Simulation summary

formula  symmetry  functional  reflectance (λ = 450 nm) [%]  reflectance (λ = 550 nm) [%]  reflectance (λ = 633 nm) [%]  reflectance (λ = 650 nm) [%]
Mo3PtCuN  P213  DFT (r2SCAN)  61  65  65  65
InPtY  #189  DFT (r2SCAN)  51  49  48  48
ZnRhY2  #123  DFT (r2SCAN)  44  41  49  51
zirconium monosulfide  #194  DFT (r2SCAN)  50  51  54  55
Al6Ga8Ag  #147  DFT (r2SCAN)  81  81  81  81
Cu4ScSi2  #166  DFT (r2SCAN)  38  34  60  63
MgNi5Al6  Cmmm  DFT (r2SCAN)  53  51  49  49
Ba2Au2SnP  P-6m2  DFT (r2SCAN)  37  39  45  45
ZnAg2LiCl6  #1  DFT (r2SCAN)  6  10  13  13
TlCdLa  #194  DFT (r2SCAN)  46  55  55  55
Ag2InGa  R3m  DFT (r2SCAN)  80  78  80  80
InRh4NbMg2  #123  DFT (r2SCAN)  53  54  55  55
ZrTi2Ga5  I4/mmm  DFT (r2SCAN)  54  53  54  54
ZrPd2Au  I4/mmm  DFT (r2SCAN)  55  53  53  52
In2CaAs  #38  r2SCAN+rVV10  57  51  48  49
AlCuSr2  #160  r2SCAN+rVV10  59  63  70  71
Au3YLa2  #65  DFT (r2SCAN)  48  57  57  57
Cu2Eu  #74  DFT (r2SCAN)  51  59  61  61
Sn7Rh2La3  #65  DFT (r2SCAN)  49  55  54  54
CuTiZr2  #123  DFT (r2SCAN)  53  61  69  70
Zn2Co3  #166  DFT (r2SCAN)  56  62  63  63
Sn5Sc2  #59  DFT (r2SCAN)  60  62  65  65
Zr4InGa  P4/mcc  DFT (r2SCAN)  49  49  50  50
Ga3RhCa2  #194  DFT (r2SCAN)  54  54  54  55